A neutral magnesium vacancy (V_Mg) (14-fold site) in AgInMg3 (space group Pm-3m) (supercell size: 30 atoms, reference: pure elements) was studied in r2SCAN (remark: doubtful), where its E_f equals 0.19 eV. Within r2SCAN, a neutral tungsten vacancy (V_W) in CoNiP4W2 (space group P-3m1) (supercell size: 32 atoms, reference: pure elements) is found to have an E_f of 2.59 eV. Neutral germanium on the iridium site (Ge_Ir) (site 2 of 3) in GeIr4Si3Y2 (space group P-4m2) (supercell size: 30 atoms, reference: pure elements) was studied in r2SCAN, where its E_f equals 2.57 eV. Within SevenNet-0 (machine-learned potential), a neutral antimony self-interstitial (Sb_i) in OSbYZn (space group P4/nmm) (supercell size: 32 atoms, reference: pure elements) is found to have an E_f of 1.77 eV. Within MACE-MPA-0 (machine-learned potential), neutral antimony on the indium site (Sb_In) (next to 3 P and 1 Sb) in As2In5P2Sb (space group Cm) (supercell size: 30 atoms, reference: pure elements) is found to have an E_f of 1.17 eV. A neutral phosphorus vacancy (V_P) (site 2 of 4) in AsGa3In2P4 (space group Imm2) (supercell size: 30 atoms, reference: pure elements) was studied in mBEEF (remark: doubtful: it includes the strain energy of another functional's geometry), where its E_f equals 2.58 eV. A neutral In vacancy (site 1 of 3) in In3Al5P6Sb2 (space group Cm) (48-atom cell, from the pure elements) was studied in r2SCAN, where its E_f equals 3.48 eV. Within PET-OMat-S (machine-learned potential), a neutral platinum vacancy (V_Pt) (next to 8 Cu, 1 Ge and 3 Pt) in Cu5GePt4 (space group P-1) (supercell size: 30 atoms, reference: pure elements) is found to have an E_f of 1.51 eV. Within r2SCAN, a neutral V vacancy in TaVN (space group P3m1) (27-atom cell, from the pure elements) is found to have an E_f of 2.65 eV. A neutral Co-on-Cu antisite (next to 4 Co, 4 Cu and 4 Pt) in Co3Pt2Cu3 (space group Pmmm) (32-atom cell, from the pure elements) was studied in PBEsol, where its E_f equals 0.04 eV. A neutral antimony vacancy (V_Sb) in Sb3Y5 (space group P6_3/mcm) (supercell size: 32 atoms, chemical potential limit: Sb-rich) was studied in r2SCAN+SOC (remark: doubtful: it includes the strain energy of another functional's geometry), where its E_f equals 4.40 eV. Within HSE06, a neutral oxygen vacancy (V_O) (6-fold site) in BaO6Ti4 (space group P4/mmm) (supercell size: 33 atoms, reference: pure elements) (remark: doubtful: it includes the strain energy of another functional's geometry) is found to have an E_f of 5.61 eV. Neutral titanium on the molybdenum site (Ti_Mo) (site 1 of 4) in Mo6NbTi (space group Amm2) (supercell size: 32 atoms, reference: pure elements) was studied in PBEsol, where its E_f equals -0.08 eV. Within PBEsol, neutral cadmium on the ytterbium site (Cd_Yb) in CdCu4Yb (space group F-43m) (supercell size: 24 atoms, reference: pure elements) is found to have an E_f of 1.58 eV. A neutral selenium vacancy (V_Se) (3-fold site) in Chevrel phase Mo6PuSe8 (space group R-3) (supercell size: 30 atoms, reference: pure elements) was studied in r2SCAN (remark: doubtful: it includes the strain energy of another functional's geometry), where its E_f equals 2.90 eV. A neutral sulfur vacancy (V_S) (site 2 of 5) in ordered Cd0.4Zn0.6S (space group Cm) (supercell size: 30 atoms, reference: pure elements) was studied in HSE06 (remark: doubtful: it includes the strain energy of another functional's geometry), where its E_f equals 3.51 eV. Within HSE06, a neutral Ga vacancy (5-fold site) in La2Pt4ZnGa3 (space group P-4m2) (30-atom cell, from the pure elements) (remark: doubtful: it includes the strain energy of another functional's geometry) is found to have an E_f of 2.10 eV. Within PBEsol, a neutral mercury vacancy (V_Hg) (site 1 of 2) in Cd2HgTe3 (space group P3m1) (supercell size: 36 atoms, reference: pure elements) (remark: doubtful) is found to have an E_f of 1.68 eV. Within r2SCAN+D3(BJ), a neutral chlorine self-interstitial (Cl_i) in Cl3LiZn (space group C2/m) (supercell size: 30 atoms, reference: pure elements) is found to have an E_f of 1.06 eV. Within r2SCAN+D3(BJ), a neutral yttrium vacancy (V_Y) (next to 2 As, 1 P and 3 Te) in As2PTe3Y6 (space group P-1) (supercell size: 36 atoms, reference: pure elements) is found to have an E_f of 2.85 eV. A neutral silicon vacancy (V_Si) (site 7 of 7) in CSi11 (space group Pmm2) (supercell size: 48 atoms, chemical potential limit: Si-rich) was studied in MACE-MPA-0 (machine-learned potential), where its E_f equals 1.20 eV. Within r2SCAN+rVV10, neutral zinc on the aluminum site (Zn_Al) in AlZn (space group P4/nmm) (supercell size: 32 atoms, chemical potential limit: Zn-rich) is found to have an E_f of 0.17 eV. Within MS-PBEl, a neutral selenium self-interstitial (Se_i) in Cd6S2Se3Te (space group P3m1) (supercell size: 48 atoms, reference: pure elements) (remark: doubtful: it includes the strain energy of another functional's geometry) is found to have an E_f of 1.66 eV. Within r2SCAN, neutral zinc on the aluminum site (Zn_Al) (site 3 of 3) in Ag3Al4Ba2Zn (space group P-4m2) (supercell size: 30 atoms, reference: pure elements) is found to have an E_f of -0.11 eV.